DFT results

ordered Hf0.5Ti0.5Ir in No. 74 by DFT-HSE06 → computed band gap E_g 0.00 eV